1. Sc12TiIn3 (P4/mmm), neutral Ti-on-Sc antisite (site 3 of 5), 32-atom cell: HSE06 average DOS within approximately ±0.4 eV of the Fermi level 1.050 states/eV per atom
2. tetragonal Mg-Ni compound MgNi₃ (P-4m2): r2SCAN+rVV10 average DOS within approximately ±0.4 eV of the Fermi level 1.076 states/eV per atom
3. cubic dititanium carbide, La replacing Ti, site fraction 1/32: HSE06 average DOS within approximately ±0.4 eV of the Fermi level 0.344 states/eV per atom
4. cubic Ta-Cr compound TaCr₂ (Fd-3m), Ru replacing Cr, site fraction 1/16: r2SCAN-L average DOS within approximately ±0.4 eV of the Fermi level 1.119 states/eV per atom
5. monoclinic Ca-Pt-Li compound Ca₂PtLi (Cm): r2SCAN-L average DOS within approximately ±0.4 eV of the Fermi level 0.545 states/eV per atom
6. L12 PtNi₃ (Pm-3m), Ir replacing Ni, site fraction 1/24: PBEsol average DOS within approximately ±0.4 eV of the Fermi level 1.543 states/eV per atom, spin polarization P close to the Fermi level -41.77 %, maximum spin magnetic moment on a single atom 0.748 μB
7. Ta5WMo6 (Immm), neutral Mo vacancy (next to 7 Ta and 1 W), 24-atom cell: GAM average DOS within approximately ±0.4 eV of the Fermi level 0.827 states/eV per atom
8. Na2AgPbCl6 (R3), Mg substituting for Na (site 1 of 2), 1 in 8: r2SCAN+SOC average DOS within approximately ±0.4 eV of the Fermi level 0.306 states/eV per atom
9. rhombohedral La-In compound La₄In₃ (R-3): BEEF-vdW average DOS within approximately ±0.4 eV of the Fermi level 1.112 states/eV per atom
10. Sr2AuZn5 (P21/m), Pd substituting for Au, 1 in 4: PBEsol average DOS within approximately ±0.4 eV of the Fermi level 0.508 states/eV per atom
11. triclinic La-Rh-Al compound LaRhAl₁₁ (P-1), neutral Al-site vacancy (next to 9 Al, 2 La and 1 Rh), supercell of 26 atoms: HSE06 average DOS within approximately ±0.4 eV of the Fermi level 0.324 states/eV per atom
12. orthorhombic Zr-Ti-Nb-Bi compound Zr₄Ti₂NbBi (Amm2): r2SCAN average DOS within approximately ±0.4 eV of the Fermi level 1.097 states/eV per atom, isotropic shear modulus μ (Hill approximation) 26.75 GPa, Hill-averaged Young's modulus 73.92 GPa, enthalpy of mixing ΔH_mix from the Amm2 end members Ti₆NbBi and Zr₆NbBi 8.105 meV per atom, Voigt-Reuss-Hill Poisson ratio ν_VRH 0.382, polycrystalline P-wave velocity 4.330 km s⁻¹
13. MoPd5Cu2 (Fmmm): optB86b-vdW average DOS within approximately ±0.4 eV of the Fermi level 0.782 states/eV per atom
14. Sc2V2Ge2N (I4/mmm), neutral Ge vacancy, 35-atom cell: r2SCAN average DOS within approximately ±0.4 eV of the Fermi level 0.618 states/eV per atom
15. tetragonal BaZn₂GeSi (I4mm), La replacing Ba, site fraction 1/5: HSE06 average DOS within approximately ±0.4 eV of the Fermi level 0.185 states/eV per atom
16. monoclinic Sr-Ag-Ga compound Sr₂AgGa (P2₁/m), Na replacing Sr (next to 4 Ag and 3 Ga), site fraction 1/16: SG4 average DOS within approximately ±0.4 eV of the Fermi level 0.721 states/eV per atom